Calculations on triclinic MgZn$_2$Hg$_2$Se$_2$Te$_3$ in P1, triclinic with DFT (r2SCAN) yield a density of 6.120 g/cm³, a mean distance to the nearest neighbour of 2.592 Å, a lattice constant a of 7.577 Å, a lattice constant b of 8.811 Å, a lattice constant c of 9.786 Å and a mean distance from Mg to its 4 nearest neighbours of 2.745 Å.